Relaxed structures from a DFT study of these cases:
- a 2-atom Mg cluster on monolayer 1T-HfS2
- a single Mg adatom on monolayer 1T-HfS2
- a 3-atom Mg cluster on monolayer 1T-HfS2
- a 4-atom Mg cluster on monolayer 1T-HfS2
- a 5-atom Mg cluster on monolayer 1T-HfS2
- a 6-atom Mg cluster on monolayer 1T-HfS2

They can include metastable forms and reference structures, such as a clean host or a free molecule. Learned potentials proposed many of the starting structures, and made any amorphous part.

A slab (Hf16Mg3S32), relaxed in r2SCAN+rVV10:
51
Lattice="14.534 0 0 7.267 12.5868 0 0 0 21.4" pbc="T T F"
S 14.583 8.406 1.835
S 12.684 5.198 1.949
S 16.4 5.219 1.939
S 10.826 8.382 1.915
S 12.707 11.625 1.937
S 3.67 2.106 2.035
S 7.254 2.135 2.039
S 10.881 2.092 2.04
S 14.525 2.071 2.016
S 5.469 5.217 2.043
S 9.037 5.219 2.018
S 7.259 8.379 2.049
S 18.21 8.4 1.977
S 16.36 11.572 2.001
S 9.1 11.532 2.073
S 19.989 11.537 2.056
Hf 12.729 9.439 3.136
Hf 14.55 6.296 3.245
Hf 7.26 0.033 3.437
Hf 1.81 3.12 3.386
Hf 12.693 3.136 3.445
Hf 3.658 6.309 3.386
Hf 10.87 6.273 3.373
Hf 16.381 9.456 3.355
Hf 3.645 0.032 3.478
Hf 5.476 3.138 3.522
Hf 9.081 3.145 3.508
Hf 7.258 6.285 3.506
Hf 9.057 9.414 3.463
Hf 19.983 9.443 3.492
Hf 7.269 12.579 3.498
Hf 18.165 12.585 3.488
S 12.75 7.382 4.739
S 16.292 7.341 4.837
S 14.484 10.434 4.805
S 5.458 1.028 4.945
S 9.065 1.033 4.927
S 1.828 1.077 4.918
S 12.719 1.067 4.922
S 10.921 4.234 4.896
S 14.545 4.26 4.862
S 5.411 7.331 4.922
S 9.124 7.331 4.905
S 11.008 10.423 4.893
S 7.284 10.477 4.936
S 18.12 10.464 4.902
S 3.574 4.229 4.968
S 7.267 4.197 4.965
Mg 16.297 5.269 6.402
Mg 12.825 9.348 6.402
Mg 14.61 7.338 7.646

A slab (Hf16Mg3S32), relaxed in PBEsol:
51
Lattice="14.3895 0 0 7.1948 12.4617 0 0 0 21.1873" pbc="T T F"
S 14.331 8.274 1.843
S 18.046 8.274 1.843
S 16.188 11.491 1.843
S 16.188 5.16 1.889
S 12.563 11.439 1.889
S 19.814 11.44 1.89
S 3.625 2.093 1.966
S 14.361 2.093 1.967
S 7.239 2.167 1.996
S 10.749 2.167 1.997
S 5.496 5.185 1.996
S 12.492 5.185 1.997
S 7.251 8.226 1.997
S 10.736 8.226 1.997
S 8.993 11.391 1.967
S 8.994 5.193 2.105
Hf 16.188 9.346 3.081
Hf 7.156 0.073 3.278
Hf 10.83 0.073 3.279
Hf 3.641 6.161 3.278
Hf 14.345 6.161 3.28
Hf 5.479 9.343 3.279
Hf 12.508 9.342 3.28
Hf 0.016 0.009 3.395
Hf 3.582 0.009 3.394
Hf 1.799 3.097 3.394
Hf 5.39 3.112 3.473
Hf 12.597 3.112 3.475
Hf 8.994 9.353 3.475
Hf 8.994 3.159 3.58
Hf 7.232 6.209 3.58
Hf 10.755 6.21 3.58
S 16.188 7.272 4.725
S 14.392 10.384 4.725
S 17.985 10.384 4.726
S 8.993 0.919 4.941
S 1.799 1.038 4.867
S 5.422 0.996 4.859
S 12.563 0.995 4.861
S 3.574 4.198 4.859
S 14.413 4.198 4.861
S 5.292 7.329 4.941
S 12.695 7.329 4.942
S 7.144 10.383 4.861
S 10.842 10.383 4.86
S 7.162 4.135 5.009
S 10.824 4.135 5.011
S 8.993 7.306 5.01
Mg 14.589 8.423 6.225
Mg 17.789 8.422 6.223
Mg 16.188 11.195 6.224

A slab (Hf16Mg3S32), relaxed in rev-vdW-DF2:
51
Lattice="14.5171 0 0 7.2586 12.5722 0 0 0 21.3752" pbc="T T F"
S 16.332 5.202 1.914
S 14.452 8.344 1.855
S 18.212 8.344 1.855
S 12.671 11.542 1.914
S 19.993 11.543 1.915
S 16.332 11.6 1.855
S 3.657 2.111 2
S 14.49 2.111 2.001
S 7.299 2.187 2.026
S 10.849 2.187 2.026
S 5.543 5.228 2.025
S 12.604 5.227 2.026
S 7.318 8.302 2.026
S 10.829 8.302 2.026
S 9.073 11.493 2.001
S 9.074 5.239 2.134
Hf 16.331 9.429 3.078
Hf 7.219 0.074 3.302
Hf 10.927 0.074 3.303
Hf 3.673 6.215 3.302
Hf 14.473 6.215 3.303
Hf 5.527 9.426 3.303
Hf 12.619 9.426 3.303
Hf 0.016 0.009 3.433
Hf 3.613 0.009 3.431
Hf 1.815 3.125 3.431
Hf 5.437 3.139 3.512
Hf 12.71 3.139 3.513
Hf 9.073 9.437 3.513
Hf 9.073 3.188 3.616
Hf 7.297 6.264 3.615
Hf 10.85 6.264 3.616
S 16.332 7.358 4.751
S 14.538 10.465 4.752
S 18.125 10.465 4.752
S 1.814 1.047 4.909
S 5.475 1.001 4.898
S 12.67 1.001 4.899
S 3.605 4.241 4.898
S 14.541 4.241 4.899
S 7.202 10.472 4.899
S 10.943 10.473 4.898
S 9.073 0.918 4.97
S 7.227 4.173 5.05
S 5.332 7.398 4.97
S 9.073 7.369 5.05
S 12.814 7.398 4.971
S 10.919 4.173 5.05
Mg 14.715 8.496 6.291
Mg 17.95 8.495 6.29
Mg 16.332 11.298 6.29

A slab (Hf16Mg3S32), relaxed in PBEsol:
51
Lattice="14.3895 0 0 7.1948 12.4617 0 0 0 21.1873" pbc="T T F"
S 14.439 8.317 1.818
S 12.561 5.15 1.919
S 16.238 5.175 1.92
S 10.724 8.296 1.88
S 18.027 8.309 1.948
S 12.584 11.502 1.888
S 3.63 2.094 1.976
S 7.188 2.115 1.977
S 10.774 2.072 1.986
S 14.38 2.053 1.966
S 5.408 5.176 1.999
S 8.95 5.171 1.972
S 7.179 8.291 1.999
S 9.006 11.416 2.014
S 19.788 11.418 2.006
S 16.2 11.452 1.954
Hf 12.603 9.347 3.123
Hf 14.404 6.232 3.243
Hf 10.762 6.211 3.348
Hf 16.221 9.365 3.332
Hf 3.609 0.038 3.417
Hf 7.191 0.036 3.39
Hf 10.791 0 3.447
Hf 1.79 3.088 3.355
Hf 12.566 3.102 3.409
Hf 3.623 6.245 3.376
Hf 8.962 9.319 3.416
Hf 7.196 12.454 3.449
Hf 5.429 3.107 3.468
Hf 8.994 3.116 3.466
Hf 7.187 6.222 3.469
Hf 19.786 9.35 3.46
S 12.619 7.307 4.744
S 14.388 4.205 4.849
S 16.126 7.281 4.846
S 14.344 10.345 4.787
S 5.404 1.017 4.901
S 8.972 1.023 4.892
S 1.812 1.062 4.88
S 12.591 1.051 4.891
S 3.566 4.159 4.938
S 7.197 4.15 4.931
S 10.808 4.186 4.871
S 5.362 7.257 4.905
S 9.029 7.261 4.879
S 10.877 10.336 4.856
S 7.212 10.373 4.904
S 17.941 10.365 4.881
Mg 16.169 5.176 6.333
Mg 12.649 9.315 6.348
Mg 14.461 7.274 7.454

A slab (Hf16Mg3S32), relaxed in rev-vdW-DF2:
51
Lattice="14.5171 0 0 7.2586 12.5722 0 0 0 21.3752" pbc="T T F"
S 14.567 8.398 1.82
S 12.666 5.187 1.933
S 16.383 5.211 1.917
S 10.811 8.371 1.897
S 12.694 11.613 1.92
S 3.669 2.105 2.015
S 7.247 2.134 2.026
S 10.868 2.091 2.026
S 14.505 2.067 1.998
S 5.467 5.21 2.024
S 9.025 5.21 2.002
S 7.248 8.368 2.031
S 18.192 8.392 1.96
S 19.965 11.524 2.042
S 16.342 11.563 1.988
S 9.086 11.52 2.052
Hf 12.713 9.43 3.131
Hf 14.534 6.287 3.238
Hf 7.252 0.035 3.436
Hf 1.807 3.115 3.377
Hf 12.678 3.131 3.446
Hf 3.656 6.298 3.376
Hf 10.855 6.266 3.368
Hf 16.366 9.449 3.351
Hf 3.64 0.033 3.468
Hf 10.888 0.001 3.49
Hf 5.471 3.135 3.522
Hf 9.072 3.143 3.512
Hf 7.251 6.279 3.503
Hf 5.446 9.433 3.491
Hf 9.046 9.404 3.458
Hf 7.261 12.565 3.493
S 12.734 7.37 4.743
S 16.274 7.331 4.838
S 14.468 10.423 4.812
S 9.053 1.031 4.942
S 1.827 1.077 4.924
S 12.704 1.064 4.936
S 10.908 4.23 4.909
S 14.53 4.257 4.868
S 5.402 7.319 4.931
S 9.113 7.322 4.915
S 10.989 10.414 4.893
S 7.275 10.463 4.947
S 18.098 10.45 4.915
S 5.45 1.026 4.955
S 3.57 4.22 4.968
S 7.259 4.193 4.979
Mg 16.282 5.267 6.439
Mg 12.797 9.345 6.428
Mg 14.571 7.329 7.694

A slab (Hf16Mg4S32, net moment 1.9 μB), relaxed in r2SCAN+rVV10:
52
Lattice="14.534 0 0 7.267 12.5868 0 0 0 21.4" pbc="T T F"
S 14.505 2.136 1.868
S 9.119 11.493 1.897
S 19.923 11.504 1.917
S 3.682 2.099 1.958
S 7.27 2.072 2.036
S 10.862 2.106 1.969
S 9.087 5.243 2.034
S 5.444 5.261 2.022
S 12.734 5.282 2
S 16.366 5.311 1.983
S 7.274 8.37 1.993
S 10.946 8.392 2.007
S 14.575 8.439 2.05
S 18.129 8.412 2.036
S 12.784 11.53 2.019
S 16.343 11.502 2.056
Hf 16.319 3.158 3.24
Hf 21.766 12.568 3.19
Hf 10.908 12.52 3.316
Hf 10.877 0.021 3.396
Hf 5.482 3.16 3.396
Hf 12.667 3.168 3.351
Hf 14.534 6.348 3.446
Hf 5.459 9.404 3.384
Hf 9.123 9.402 3.402
Hf 9.076 3.155 3.477
Hf 7.27 6.287 3.47
Hf 10.904 6.293 3.467
Hf 18.158 6.349 3.465
Hf 12.725 9.436 3.509
Hf 14.59 12.549 3.506
Hf 16.324 9.424 3.567
S 1.763 1.026 4.809
S 12.777 1.051 4.815
S 7.274 10.549 4.824
S 9.114 1.045 4.926
S 3.555 4.153 4.929
S 7.231 4.181 4.922
S 10.926 4.174 4.894
S 14.54 4.161 4.872
S 12.716 7.328 4.934
S 5.444 7.361 4.91
S 9.079 7.36 4.903
S 10.864 10.522 4.883
S 5.402 1.039 4.956
S 16.343 7.304 4.983
S 14.52 10.491 4.993
S 18.25 10.531 5.005
Mg 3.593 1.992 6.222
Mg 20.124 11.615 6.313
Mg 16.075 3.904 6.771
Mg 14.942 0.887 7.193

A slab (Hf16Mg4S32, net moment 0.1 μB), relaxed in r2SCAN+rVV10:
52
Lattice="14.534 0 0 7.267 12.5868 0 0 0 21.4" pbc="T T F"
S 10.897 2.077 1.913
S 9.063 5.253 1.913
S 12.75 5.263 1.904
S 7.224 2.075 2.019
S 14.596 2.099 1.993
S 5.434 5.204 2.003
S 16.366 5.212 2.012
S 7.292 8.426 1.966
S 10.931 8.444 1.991
S 14.514 8.422 2.011
S 18.164 8.389 2.004
S 16.307 11.543 2
S 20.027 11.542 1.966
S 9.129 11.565 2.02
S 3.643 2.084 2.077
S 12.708 11.555 2.074
Hf 9.061 3.133 3.3
Hf 12.723 3.133 3.269
Hf 7.232 6.32 3.33
Hf 10.892 6.305 3.267
Hf 18.172 12.543 3.328
Hf 14.558 6.308 3.353
Hf 18.164 6.297 3.449
Hf 5.456 9.444 3.428
Hf 16.352 9.435 3.449
Hf 9.078 9.477 3.442
Hf 7.296 12.562 3.442
Hf 1.844 3.121 3.497
Hf 5.421 3.129 3.509
Hf 12.709 9.477 3.494
Hf 14.503 12.57 3.506
Hf 10.891 12.582 3.564
S 9.14 1.087 4.893
S 12.697 1.078 4.859
S 3.63 4.213 4.94
S 7.331 4.225 4.897
S 10.876 4.179 4.888
S 14.463 4.198 4.905
S 5.474 7.338 4.864
S 9.101 7.31 4.859
S 12.682 7.282 4.903
S 16.326 7.327 4.888
S 7.256 10.482 4.897
S 14.547 10.478 4.938
S 18.175 10.512 4.863
S 1.777 1.05 4.956
S 5.468 1.058 4.983
S 10.883 10.454 4.955
Mg 12.725 5.254 6.333
Mg 10.967 1.9 6.41
Mg 8.961 5.397 6.405
Mg 10.755 4.102 8.284

A slab (Hf16Mg4S32, net moment 0.2 μB), relaxed in r2SCAN+rVV10:
52
Lattice="14.534 0 0 7.267 12.5868 0 0 0 21.4" pbc="T T F"
S 7.26 8.332 1.833
S 18.101 8.341 1.931
S 10.961 8.351 1.936
S 9.086 11.591 1.919
S 19.953 11.593 1.903
S 7.266 2.11 2.017
S 10.932 2.143 2.031
S 3.584 2.156 2.038
S 5.415 5.206 1.964
S 9.116 5.216 1.969
S 12.736 11.54 1.962
S 16.346 11.542 1.986
S 14.55 2.174 2.071
S 16.284 5.235 2.127
S 12.796 5.254 2.116
S 14.552 8.304 2.065
Hf 9.067 9.414 3.168
Hf 19.954 9.424 3.18
Hf 14.494 0.032 3.337
Hf 3.664 0.054 3.342
Hf 7.258 6.224 3.328
Hf 7.276 0.013 3.442
Hf 10.889 0.05 3.41
Hf 3.636 6.258 3.434
Hf 10.908 6.255 3.412
Hf 12.773 9.438 3.37
Hf 16.337 9.464 3.408
Hf 5.458 3.142 3.479
Hf 9.08 3.139 3.471
Hf 12.716 3.152 3.562
Hf 16.344 3.182 3.591
Hf 14.542 6.27 3.647
S 7.253 10.433 4.749
S 5.503 7.38 4.795
S 9.038 7.394 4.832
S 10.864 10.486 4.813
S 18.227 10.473 4.835
S 5.425 1.02 4.89
S 9.091 1.034 4.905
S 12.732 0.988 4.905
S 7.268 4.236 4.892
S 10.87 4.228 4.946
S 14.527 10.482 4.884
S 1.807 0.929 4.971
S 3.668 4.219 4.965
S 12.621 7.412 5.032
S 14.527 4.182 5.067
S 16.462 7.413 5.05
Mg 10.675 8.492 6.298
Mg 9.023 11.341 6.349
Mg 18.451 8.513 6.356
Mg 6.638 9.451 7.264

A slab (Hf16Mg4S32), relaxed in r2SCAN+rVV10:
52
Lattice="14.534 0 0 7.267 12.5868 0 0 0 21.4" pbc="T T F"
S 16.405 5.158 1.774
S 14.486 8.482 1.775
S 12.6 5.177 1.882
S 18.217 8.419 1.854
S 14.513 2.053 1.961
S 5.548 5.153 2.038
S 7.284 8.347 2.03
S 10.851 8.395 1.962
S 9.105 11.55 2.048
S 19.954 11.574 2.029
S 16.321 11.668 2.037
S 3.734 2.079 2.063
S 10.82 2.102 2.102
S 9.047 5.173 2.103
S 12.752 11.634 2.063
S 7.285 2.108 2.192
Hf 14.512 6.281 2.99
Hf 3.671 6.266 3.18
Hf 16.346 9.486 3.179
Hf 1.85 3.091 3.309
Hf 12.686 9.496 3.31
Hf 12.705 3.091 3.385
Hf 10.846 6.31 3.386
Hf 5.472 9.453 3.374
Hf 3.635 0.001 3.538
Hf 10.899 0.017 3.538
Hf 7.281 6.284 3.538
Hf 9.075 9.449 3.468
Hf 7.27 12.574 3.467
Hf 7.268 0.031 3.633
Hf 5.477 3.132 3.633
Hf 9.054 3.13 3.67
S 16.303 7.315 4.559
S 14.584 4.294 4.733
S 12.829 7.336 4.734
S 1.798 1.112 4.903
S 12.744 1.084 4.933
S 3.502 4.311 4.925
S 5.333 7.347 4.89
S 9.128 7.348 4.934
S 14.568 10.318 4.925
S 10.945 10.442 4.903
S 18.113 10.385 4.89
S 7.238 10.472 4.906
S 11.037 4.274 5.024
S 5.425 1.034 5.061
S 9.115 1.021 5.074
S 7.259 4.236 5.074
Mg 12.991 5.402 6.342
Mg 16.24 5.534 6.391
Mg 14.733 8.15 6.393
Mg 18.02 8.307 6.392

A slab (Hf16Mg4S32, net moment 1 μB), relaxed in r2SCAN+rVV10:
52
Lattice="14.534 0 0 7.267 12.5868 0 0 0 21.4" pbc="T T F"
S 14.524 2.071 1.906
S 12.701 5.25 1.895
S 16.372 5.263 1.905
S 3.683 2.072 1.98
S 7.27 2.064 2.046
S 10.859 2.06 2.016
S 5.464 5.215 1.999
S 9.05 5.207 1.977
S 7.255 8.396 2.021
S 10.915 8.437 1.973
S 14.55 8.445 2.009
S 18.146 8.428 2.021
S 9.115 11.539 1.992
S 19.94 11.537 2.019
S 12.752 11.555 2.039
S 16.345 11.544 2.08
Hf 1.837 3.134 3.249
Hf 12.702 3.137 3.291
Hf 10.867 6.312 3.298
Hf 14.534 6.309 3.278
Hf 3.666 6.311 3.358
Hf 9.082 9.444 3.445
Hf 7.267 12.551 3.353
Hf 5.485 3.124 3.468
Hf 9.051 3.134 3.471
Hf 7.263 6.292 3.451
Hf 5.45 9.44 3.476
Hf 12.712 9.477 3.461
Hf 16.352 9.472 3.51
Hf 10.937 12.567 3.46
Hf 18.145 12.574 3.514
Hf 7.271 0 3.558
S 1.795 1.098 4.87
S 12.777 1.105 4.914
S 3.575 4.19 4.879
S 7.264 4.206 4.921
S 10.946 4.223 4.861
S 14.513 4.206 4.854
S 5.429 7.319 4.892
S 9.12 7.323 4.865
S 12.721 7.293 4.851
S 16.326 7.264 4.911
S 7.278 10.519 4.888
S 10.893 10.486 4.912
S 5.424 1.061 4.952
S 9.1 1.073 4.969
S 14.519 10.462 4.964
S 18.179 10.481 4.956
Mg 14.626 2.056 6.395
Mg 16.391 5.182 6.365
Mg 12.31 5.497 6.556
Mg 14.286 4.292 8.255

A slab (Hf16Mg4S32, net moment 1 μB), relaxed in r2SCAN+rVV10:
52
Lattice="14.534 0 0 7.267 12.5868 0 0 0 21.4" pbc="T T F"
S 16.34 5.217 1.906
S 14.516 8.398 1.892
S 18.186 8.41 1.906
S 3.664 2.099 1.997
S 7.3 2.113 2.043
S 14.49 2.096 2.023
S 5.496 5.214 1.979
S 9.086 5.207 2.039
S 12.678 5.203 2.01
S 7.279 8.363 1.995
S 10.864 8.356 1.97
S 9.071 11.544 2.023
S 12.729 11.587 1.976
S 16.364 11.592 2.014
S 19.96 11.577 2.024
S 10.895 2.1 2.083
Hf 3.655 6.281 3.245
Hf 14.517 6.286 3.285
Hf 12.683 9.457 3.296
Hf 16.349 9.456 3.281
Hf 1.817 3.111 3.356
Hf 9.081 9.438 3.449
Hf 5.484 9.459 3.357
Hf 0 0.001 3.48
Hf 3.63 0.003 3.451
Hf 7.261 0.035 3.466
Hf 10.903 0.031 3.517
Hf 5.488 3.127 3.463
Hf 12.695 3.133 3.515
Hf 7.305 6.271 3.462
Hf 10.87 6.281 3.462
Hf 9.09 3.148 3.558
S 16.333 7.351 4.848
S 5.442 1.047 4.917
S 1.827 1.081 4.893
S 3.613 4.247 4.873
S 14.594 4.257 4.917
S 5.397 7.335 4.872
S 9.083 7.349 4.915
S 12.76 7.369 4.857
S 14.536 10.436 4.853
S 18.143 10.407 4.915
S 7.247 10.464 4.891
S 10.937 10.467 4.866
S 9.069 1.024 4.968
S 12.73 1.042 4.96
S 7.243 4.211 4.951
S 10.918 4.224 4.967
Mg 16.438 5.217 6.384
Mg 18.227 8.327 6.371
Mg 14.1 8.644 6.563
Mg 16.109 7.481 8.245

A slab (Hf16Mg4S32), relaxed in PBEsol:
52
Lattice="14.3895 0 0 7.1948 12.4617 0 0 0 21.1873" pbc="T T F"
S 7.187 8.261 1.777
S 5.343 5.147 1.899
S 9.042 5.157 1.916
S 10.855 8.258 1.893
S 17.913 8.255 1.892
S 12.617 11.426 1.908
S 8.99 11.482 1.877
S 19.755 11.484 1.872
S 3.538 2.141 1.987
S 7.198 2.086 1.966
S 10.831 2.118 1.996
S 14.403 2.16 2.035
S 14.418 8.21 2.029
S 16.196 11.422 1.955
S 12.668 5.205 2.089
S 16.108 5.186 2.092
Hf 8.981 9.318 3.131
Hf 19.748 9.327 3.147
Hf 14.352 0.041 3.313
Hf 3.63 0.053 3.298
Hf 7.181 6.154 3.251
Hf 12.648 9.34 3.329
Hf 7.206 0.011 3.401
Hf 10.786 0.046 3.397
Hf 5.404 3.106 3.428
Hf 8.992 3.106 3.434
Hf 3.596 6.194 3.401
Hf 10.798 6.196 3.395
Hf 16.177 9.37 3.393
Hf 12.585 3.124 3.54
Hf 16.181 3.152 3.561
Hf 14.389 6.214 3.636
S 5.468 7.297 4.748
S 7.18 10.329 4.722
S 7.191 4.202 4.846
S 8.909 7.315 4.802
S 10.782 10.39 4.757
S 18.065 10.359 4.827
S 5.373 1.013 4.855
S 8.996 1.027 4.883
S 12.61 0.981 4.893
S 3.641 4.178 4.935
S 10.753 4.188 4.93
S 14.38 10.379 4.859
S 1.797 0.928 4.951
S 12.48 7.349 5.016
S 16.295 7.33 5.026
S 14.384 4.138 5.053
Mg 10.481 8.454 6.288
Mg 8.962 11.21 6.261
Mg 18.278 8.396 6.365
Mg 6.832 8.894 6.947

A slab (Hf16Mg4S32), relaxed in rev-vdW-DF2:
52
Lattice="14.5171 0 0 7.2586 12.5722 0 0 0 21.3752" pbc="T T F"
S 7.249 8.319 1.819
S 10.946 8.336 1.91
S 18.083 8.328 1.916
S 12.727 11.534 1.933
S 9.074 11.582 1.893
S 19.93 11.58 1.89
S 7.259 2.112 2.006
S 10.919 2.143 2.019
S 3.581 2.16 2.022
S 5.41 5.2 1.954
S 9.102 5.208 1.959
S 14.539 8.289 2.039
S 16.331 11.533 1.968
S 14.534 2.176 2.058
S 12.783 5.244 2.102
S 16.262 5.224 2.113
Hf 9.057 9.407 3.161
Hf 19.935 9.414 3.182
Hf 14.483 0.03 3.336
Hf 3.656 0.051 3.331
Hf 7.25 6.217 3.335
Hf 12.752 9.428 3.348
Hf 7.266 0.013 3.436
Hf 10.88 0.052 3.413
Hf 3.629 6.248 3.431
Hf 10.895 6.249 3.407
Hf 16.315 9.456 3.395
Hf 5.452 3.134 3.482
Hf 9.073 3.135 3.478
Hf 12.7 3.147 3.565
Hf 16.324 3.17 3.595
Hf 14.522 6.265 3.648
S 5.492 7.374 4.808
S 9.03 7.391 4.84
S 7.251 10.422 4.754
S 10.86 10.476 4.794
S 18.205 10.458 4.84
S 5.418 1.015 4.899
S 9.08 1.03 4.918
S 12.719 0.986 4.919
S 7.259 4.232 4.91
S 14.507 10.465 4.884
S 1.807 0.922 4.978
S 3.664 4.215 4.978
S 10.859 4.227 4.961
S 12.606 7.409 5.032
S 16.434 7.404 5.049
S 14.51 4.177 5.08
Mg 10.657 8.505 6.333
Mg 18.41 8.502 6.406
Mg 9.027 11.29 6.411
Mg 6.59 9.44 7.34

A slab (Hf16Mg4S32, net moment 0.9 μB), relaxed in PBEsol:
52
Lattice="14.3895 0 0 7.1948 12.4617 0 0 0 21.1873" pbc="T T F"
S 3.638 2.055 1.94
S 14.382 2.055 1.876
S 5.41 5.166 1.947
S 8.965 5.158 1.934
S 12.576 5.2 1.869
S 16.204 5.21 1.876
S 10.808 8.35 1.932
S 9.023 11.424 1.944
S 7.198 2.04 1.992
S 10.755 2.039 1.972
S 7.184 8.313 1.969
S 17.967 8.345 1.972
S 14.405 8.359 1.971
S 12.626 11.439 1.989
S 16.181 11.428 2.026
S 19.742 11.422 1.972
Hf 1.817 3.105 3.236
Hf 12.576 3.107 3.265
Hf 3.628 6.247 3.325
Hf 10.759 6.25 3.285
Hf 14.389 6.248 3.262
Hf 7.196 12.427 3.323
Hf 5.43 3.097 3.423
Hf 8.96 3.104 3.427
Hf 7.191 6.232 3.409
Hf 5.398 9.345 3.434
Hf 8.991 9.349 3.407
Hf 12.584 9.381 3.424
Hf 10.825 12.442 3.419
Hf 16.194 9.375 3.472
Hf 17.965 12.443 3.472
Hf 14.393 12.46 3.519
S 1.789 1.078 4.847
S 10.826 4.17 4.839
S 12.595 7.234 4.836
S 9.024 7.253 4.841
S 5.371 1.051 4.915
S 9.007 1.062 4.933
S 12.638 1.085 4.888
S 3.557 4.143 4.85
S 7.192 4.163 4.886
S 14.365 4.167 4.869
S 5.376 7.246 4.863
S 16.169 7.206 4.887
S 7.206 10.414 4.862
S 10.783 10.384 4.883
S 14.376 10.361 4.932
S 18.002 10.376 4.926
Mg 16.281 5.166 6.346
Mg 14.463 1.999 6.353
Mg 12.314 5.357 6.448
Mg 14.235 4.234 8.254

A slab (Hf16Mg4S32, net moment 0.9 μB), relaxed in rev-vdW-DF2:
52
Lattice="14.5171 0 0 7.2586 12.5722 0 0 0 21.3752" pbc="T T F"
S 14.508 2.07 1.89
S 12.691 5.242 1.878
S 16.351 5.258 1.889
S 3.68 2.068 1.972
S 7.259 2.059 2.031
S 10.849 2.058 2.002
S 5.463 5.209 1.979
S 9.034 5.202 1.956
S 7.249 8.385 2.003
S 10.9 8.432 1.953
S 14.531 8.435 1.997
S 18.127 8.423 2
S 9.107 11.523 1.974
S 12.736 11.544 2.027
S 19.915 11.521 1.999
S 16.323 11.531 2.062
Hf 1.83 3.134 3.253
Hf 12.691 3.137 3.291
Hf 3.66 6.303 3.346
Hf 10.856 6.304 3.286
Hf 14.517 6.301 3.282
Hf 7.259 12.537 3.343
Hf 7.255 6.288 3.448
Hf 9.07 9.432 3.444
Hf 5.476 3.125 3.468
Hf 9.038 3.132 3.464
Hf 5.445 9.429 3.47
Hf 12.694 9.465 3.459
Hf 16.335 9.458 3.507
Hf 10.92 12.553 3.462
Hf 18.124 12.555 3.509
Hf 14.52 12.571 3.561
S 1.792 1.094 4.878
S 12.758 1.099 4.916
S 3.575 4.188 4.884
S 7.258 4.201 4.931
S 10.931 4.22 4.861
S 14.51 4.195 4.868
S 5.42 7.31 4.899
S 9.114 7.312 4.875
S 12.702 7.284 4.855
S 16.311 7.261 4.914
S 7.269 10.509 4.897
S 10.879 10.472 4.926
S 5.417 1.061 4.964
S 9.089 1.073 4.977
S 14.502 10.449 4.975
S 18.16 10.468 4.965
Mg 14.59 2.002 6.443
Mg 16.417 5.213 6.422
Mg 12.176 5.55 6.635
Mg 14.234 4.323 8.221

A slab (Hf16Mg5S32, net moment 1.9 μB), relaxed in r2SCAN+rVV10:
53
Lattice="14.534 0 0 7.267 12.5868 0 0 0 21.4" pbc="T T F"
S 5.462 5.241 1.771
S 3.586 2.031 1.924
S 7.344 2.062 1.931
S 16.288 5.208 1.917
S 18.153 8.469 1.898
S 9.16 5.235 1.958
S 10.913 8.395 2.047
S 14.514 8.42 2.001
S 7.291 8.463 1.961
S 16.383 11.589 2.025
S 10.986 2.084 2.067
S 14.475 2.054 2.08
S 12.712 5.195 2.052
S 9.047 11.553 2.078
S 12.722 11.567 2.085
S 20.011 11.588 2.07
Hf 5.466 3.121 3.151
Hf 7.26 6.291 3.21
Hf 18.147 6.306 3.164
Hf 1.795 3.094 3.363
Hf 9.143 3.12 3.411
Hf 14.508 6.32 3.378
Hf 9.104 9.44 3.446
Hf 16.341 9.495 3.416
Hf 19.939 9.458 3.373
Hf 7.309 0.004 3.482
Hf 10.926 6.268 3.47
Hf 12.716 9.458 3.496
Hf 10.867 12.571 3.488
Hf 14.518 0.022 3.578
Hf 12.698 3.127 3.585
Hf 18.18 12.584 3.553
S 3.682 4.214 4.752
S 7.215 4.216 4.764
S 5.393 7.248 4.787
S 16.405 7.319 4.809
S 5.447 1.18 4.907
S 8.987 7.287 4.9
S 12.733 7.325 4.912
S 18.166 10.429 4.919
S 10.877 10.484 4.947
S 14.55 10.493 4.923
S 12.711 1.042 5.039
S 1.836 1.092 4.956
S 9.066 1.087 4.951
S 10.855 4.203 4.967
S 14.64 4.248 5.002
S 7.23 10.383 5.018
Mg 16.527 5.358 6.313
Mg 7.126 8.229 6.36
Mg 5.357 3.196 6.478
Mg 7.296 5.285 7.172
Mg 4.551 6.35 7.417

A slab (Hf16Mg5S32, net moment 1.9 μB), relaxed in r2SCAN+rVV10:
53
Lattice="14.534 0 0 7.267 12.5868 0 0 0 21.4" pbc="T T F"
S 14.55 2.072 1.909
S 12.707 5.28 1.909
S 16.387 5.27 1.924
S 10.86 2.047 1.98
S 3.679 2.102 1.972
S 7.253 2.064 2.01
S 5.463 5.233 2.012
S 9.059 5.227 1.994
S 7.257 8.4 2.044
S 10.925 8.422 1.988
S 14.573 8.434 2.001
S 18.164 8.425 2.04
S 9.106 11.539 1.978
S 16.346 11.532 2.05
S 19.953 11.538 2.039
S 12.776 11.555 1.981
Hf 12.69 3.142 3.218
Hf 1.835 3.142 3.283
Hf 10.845 6.328 3.347
Hf 14.54 6.312 3.295
Hf 9.023 3.108 3.424
Hf 3.67 6.315 3.386
Hf 12.732 9.505 3.437
Hf 7.285 12.533 3.352
Hf 10.972 12.555 3.408
Hf 5.482 3.114 3.461
Hf 7.259 6.293 3.468
Hf 5.449 9.438 3.5
Hf 9.093 9.442 3.454
Hf 16.345 9.477 3.51
Hf 18.106 12.549 3.485
Hf 14.533 12.58 3.534
S 1.846 1.061 4.848
S 10.924 4.195 4.838
S 5.42 1.046 4.934
S 12.743 1.146 4.94
S 3.573 4.18 4.911
S 7.264 4.18 4.913
S 14.484 4.17 4.879
S 5.423 7.318 4.926
S 9.107 7.33 4.893
S 12.719 7.328 4.865
S 16.309 7.269 4.941
S 7.282 10.534 4.911
S 10.908 10.498 4.896
S 9.094 1.073 4.963
S 14.513 10.466 4.965
S 18.164 10.492 4.964
Mg 16.402 5.202 6.379
Mg 14.793 1.74 6.491
Mg 12.181 3.137 6.647
Mg 13.229 6.032 6.841
Mg 14.561 3.961 8.254
